Simulation summary

[r²SCAN] Ti3CrCo6Si2 (space group No. 156), (20-21) slab: surface energy = 2.55 J/m²
[r2SCAN+rVV10] Er(OH)Se (space group P63mc): volume = 15.4 Å³ per atom
[r²SCAN] Co7Ge (space group No. 64): density = 9.02 g/cm³, cohesive energy = 4.58 eV/atom, states at Fermi level = 0.778 per eV per atom
[r2SCAN+rVV10] K2AuBi (space group No. 63), (100) slab: surface energy = 0.28 J/m²
[r²SCAN] CoMnS2 (space group No. 160): calculated band gap = 1.06 eV
[r2SCAN+rVV10] Mg2Cr2S5 (space group Cmc21) (remark: the magnetic order is undecided): largest atomic moment = 2.79 μB, magnetisation = 0.43 T, lead of parallel spins over the best other order = 0.0 meV per magnetic atom
[r²SCAN] GeSi2O2 (space group No. 1): energy of formation = -1.75 eV per atom
[r²SCAN] Sc6Ni8Rh8Si7 (space group No. 225): volume = 13.7 Å³ per atom
[G0W0 with spin-orbit coupling] Bi2O3 (space group I213): calculated band gap = 2.61 eV [lab value: Bi2O3 (tetragonal): band gap = 2.78 eV]
[r2SCAN+rVV10] KBi2VO6 (space group Cc): density = 6.14 g/cm³, cohesive energy = 4.77 eV/atom
[r²SCAN] La2Fe3Si4 (space group No. 63), no spin: calculated band gap = 0.00 eV
[r²SCAN] CsSr4YAs4 (space group No. 1), no spin: calculated least direct gap = 1.02 eV
[r2SCAN+U] SrBiMnFeO6 (space group No. 146), (01-15) slab (remark: may be polar): surface energy = 1.17 J/m²
[r2SCAN+U] Ca4MgFe8O17 (space group No. 5): bulk modulus = 147 GPa
[r2SCAN+rVV10] Fe2Ga2Te5 (space group Pmmn): largest atomic moment = 3.10 μB, magnetisation = 0.00 T, size of the spin polarisation at Fermi level = 0.00 %, lead of parallel spins over the best other order = -69 meV per magnetic atom
[r²SCAN] Ta2Mn3Ge (space group P63/mmc): shear modulus = 118 GPa, Young's modulus = 290 GPa